{"formula": "orthorhombic GePt(001) slab", "case": "9.3 Å thick layer", "xc": "PBEsol", "workfunction [eV]": 4.71}
{"formula": "Mg2ZnO3", "sg": "P21/m", "case": "(100) surface, 10.2 Å film", "xc": "LDA", "workfunction [eV]": 5.53}
{"formula": "L12 LaPd3", "sg": "Pm-3m", "case": "(111) surface, 4.8 Å film", "xc": "PBE", "workfunction [eV]": 3.21}
{"formula": "AlCu", "sg": "R-3m", "case": "(10-11) surface, 4.8 Å film", "xc": "PBE", "workfunction [eV]": 4.39}
{"formula": "FeSb2", "sg": "Pnnm", "case": "(001) surface, 6.2 Å film", "xc": "PW91", "remark": "doubtful", "workfunction [eV]": 4.09}
{"formula": "Sn2SiC", "sg": "R3m", "case": "(11-20) surface, 7.7 Å film", "xc": "PBE", "workfunction [eV]": 4.28}
{"formula": "Fe2Ni", "sg": "Immm", "case": "(010) surface, 8.4 Å film", "xc": "r2SCAN", "workfunction [eV]": 4.33}
{"formula": "NbSi2", "case": "film with its surfaces parallel to the (0001) planes, thickness ≈ 9 Å", "xc": "PBEsol", "workfunction [eV]": 4.05}
{"formula": "ordered Hf0.5Ti0.5Si(010) slab", "sg": "Pmc21, #26", "case": "10.2 Å thick layer", "xc": "LDA", "workfunction [eV]": 4.16}
{"formula": "AlBiW(100) slab", "sg": "I4mm, #107", "case": "3.5 Å thick layer", "xc": "WC", "remark": "doubtful: the cells may differ in a second way, such as a distortion that only some of them made, so their differences needn't come from the stated change", "workfunction [eV]": 4.19}
{"formula": "CHfN2Ti2(110) slab", "sg": "I4/mmm, #139", "case": "4.4 Å thick layer", "xc": "RPBE", "workfunction [eV]": 2.40}
{"formula": "ordered Ta0.5Nb0.5Sb(010) slab", "sg": "Imm2, #44", "case": "9.3 Å thick layer", "xc": "MS2", "workfunction [eV]": 4.65}